| Formula | Symmetry | Theory | Remark | Computed band gap [eV] | expt. |
|---|---|---|---|---|---|
| AgPbBiSe3 | Imm2 | r2SCAN+rVV10 | without spin-orbit coupling | 0.0 | AgPbBiSe3 (cubic, Fm-3m): band gap 0.48 eV |